Computed values

rhombohedral CuYO3 (R-3c, No. 167); r2SCAN; volumetric mass density: 6.26 g/cc; ΔE vs. competing phases: 72 meV/atom; E_coh: 5.54 eV per atom
monoclinic AgPS3 (C2/m, No. 12); PBE; ΔH_f: -0.17 eV per atom
BeAl2GeO6 (P21); r2SCAN; volumetric mass density: 4.52 g/cc; ΔE vs. competing phases: 11 meV/atom; E_coh: 5.99 eV per atom
CuNCl (C2/m); r2SCAN+D3; calculated offset of the lowest direct gap above the band gap E_g in a free-standing single layer: 0.21 eV; single-layer E_vac − E_VBM (E_vac − E_F for a metal): 5.98 eV; vacuum level offset ΔE_vac between the two sides of an isolated layer: 0.00 eV; calculated band gap increase from bulk to freestanding monolayer: 0.04 eV; net sheet magnetisation of a free-standing layer: 0 μB per nm²
IrIn3 (P42/mnm); r2SCAN; ΔH_f: -0.27 eV per atom
tetragonal Au2TlKI4 (I422, No. 97); r2SCAN+rVV10; volume per atom: 36.9 Å3/atom
orthorhombic PdK2Se2 (Immm, No. 71); DD-r2SCANH with spin-orbit coupling; calculated VBM–CBM gap: 2.02 eV
tetragonal SnZn3Cs2As4 (P4_2/mcm, No. 132); r2SCAN+rVV10; net magnetization: 0.00 μ_B/atom
monoclinic MoWCsCl7 (P2_1, No. 4); r2SCAN+U+rVV10; ΔH_f: -1.43 eV per atom
tetragonal Pt2SmO4 (I4_1/a, No. 88); PBE; ΔH_f: -1.57 eV per atom
trigonal Ca2RbIO6 (P-31m, No. 162); PBE; volume per atom: 21.2 Å3/atom
orthorhombic NaKTe (Pnma, No. 62); HSE06; net magnetization: 0.00 μ_B/atom
hexagonal RuYGe (P-62m, No. 189); r2SCAN; shear modulus: 74 GPa; tensile modulus: 188 GPa
orthorhombic HgNaRbCl4 (Ama2, No. 40); r2SCAN+rVV10; net magnetization: 0.00 μ_B/atom
monoclinic CoLaC2 (Cc, No. 9); r2SCAN; net magnetization: 0.00 μ_B/atom
trigonal Zr5PbTe3Se (P3m1, No. 156); r2SCAN; ΔH_f: -0.93 eV per atom
MnRhBi3 (Cmmm); r2SCAN+rVV10; ΔH_f: -0.17 eV per atom
hexagonal BiRhTb (P-62m, No. 189); r2SCAN; volume per atom: 22.2 Å3/atom
monoclinic Mo5K2O15 (P2_1/m, No. 11); r2SCAN+rVV10; ΔH_f: -2.21 eV per atom
hexagonal BeZr6As2 (P-62m, No. 189); r2SCAN; volumetric mass density: 6.70 g/cc; ΔE vs. competing phases: -6 meV/atom; E_coh: 5.63 eV per atom; N(E_F): 0.51 per eV per atom
orthorhombic MnLiSi2O6 (Cmc2_1, No. 36); r2SCAN+U+rVV10; net magnetization: 0.00 μ_B/atom
Au3In10 (Pm-3m); r2SCAN; volume per atom: 25.2 Å3/atom
tetragonal TiNiLi2O4 (I4/mmm, No. 139); r2SCAN+U; largest site-resolved magnetic moment: 1.66 μ_B; saturation magnetisation μ_0M_s: 0.00 T; energy change from FM to the most stable non-FM ordering: -101.6 meV per magnetic atom
Cs2NiSb2 (Cmcm); HSE06 with spin-orbit coupling; calculated VBM–CBM gap: 1.36 eV
PrPd2In7 (I4/mmm); r2SCAN; ΔH_f: -0.54 eV per atom
hexagonal NbZrGdB6 (P6_3/mmc, No. 194); r2SCAN; volume per atom: 10.5 Å3/atom
rhombohedral sodium silanide (R3m, No. 160); r2SCAN; volumetric mass density: 1.24 g/cc; E_coh: 2.60 eV per atom
monoclinic CrAs2O7 (P2_1/c, No. 14); r2SCAN+U; volume per atom: 13.3 Å3/atom
Hg2PtO4 (Pbam), no spin; r2SCAN+D4; volumetric mass density: 12.10 g/cc; N(E_F): 0.058 per eV per atom
trigonal RuMnLaO6 (P312, No. 149); r2SCAN; magnetic polarization (J = μ_0M) from r2SCAN: 0.00 T
RbCdSb (P-6m2); HSEsol; calculated smallest valence-to-conduction band separation at the same k-point: 0.73 eV; volumetric mass density: 4.83 g/cc; ΔE vs. competing phases: 26 meV/atom
trigonal Ba2XeO6 (P-3m1, No. 164); PBE; volume per atom: 15.6 Å3/atom